Formula  Space group  Case  Theory  Remark  Total magnetic moment per atom [μB/atom]
vanadium manganese sulfide VMnS4  P-1  -  HSE  -  0.7
hexagonal Gd2O2S  P-3m1  (10-11) surface, 8.9 Å film  GGA-PBEsol  -  2.8
Zr2Ir2CoNiAl2  P-4m2  -  r²SCAN  -  0.2
thallium manganese tin telluride Tl2MnSnTe4  I-42m  -  optB88-vdW  not the ground state  0.6
Co-Ni-Cu compound Co4NiCu2  R-3m  (11-20) surface, 6.2-Å-thick slab  GGA-PBEsol  -  1.0
Y2FeCo3  P63/mmc  (10-10) surface, 8.8 Å film  HISS  doubtful: the cells may be in different spin or electronic states, so their differences needn't come from the stated change  1.1
titanium manganese antimonide TiMn2Sb  Fm-3m  (110) surface, 4.2-Å-thick slab  BEEF-vdW  doubtful  0.8
FeRhPd  P4/nmm  (110) surface, 3.8 Å film  BLYP  doubtful  1.3
gadolinium nickelate(100) slab  Pnma  5.5-Å-thick slab  GGA-PBEsol  -  1.6
strontium rhenium fluoride SrReF6  Fm-3m  (001) surface, 13.0-Å-thick slab  r²SCAN+rVV10  -  0.4
Ti-Pt-Zn compound Ti2Pt3Zn  C2/m  (100) surface, 12.3-Å-thick slab  GGA-PBEsol  -  0.0
manganese palladium platinum oxide MnPdPtO6  P312  -  PBEsol+SOC  -  0.3
MoFe4  I4/m  (110) surface, 4.5 Å film  PBEsol+SOC  doubtful  1.9
manganese cobalt germanide Mn6Co5Ge  Cmmm  (010) surface, 18.1-Å-thick slab  r²SCAN  -  2.3
Mn-Cu-Zn compound MnCu2Zn6  C2/m  -  r²SCAN  not the ground state  0.4
Hf-Ta-Fe compound Hf3TaFe4  P4/mmm  (110) surface, 10.9-Å-thick slab  GGA-PBEsol  -  0.0
NaTl2CrCl6  P-3m1  (11-20) surface, 13.8 Å film  HISS  -  0.3
Co-Cu-Al compound Co2Cu2Al  I4/mmm  -  r²SCAN  -  0.6
Co-Pt-Ni compound CoPtNi3  R3m  -  GGA-PBEsol  -  0.8
barium yttrium nickel oxide BaY2NiO5  Immm  (100) surface, 7.5-Å-thick slab  HSE  not the ground state; doubtful: two programs disagree under PBEsol  0.2
manganese tin selenide MnSnSe4  C2/m  -  v2-sregTM  -  0.5
Mo-Fe-Rh-Ni compound MoFeRhNi  I-4m2  (100) surface, 9.1-Å-thick slab  GGA-PBEsol  -  0.6
DyCuOSe  P4/nmm  -  PBEsol+SOC  not the ground state  1.2
Mn-Fe-Pd-Ni compound Mn2Fe3Pd3Ni2  P4mm  (110) surface, 7.6-Å-thick slab  HSEsol  not the ground state  2.1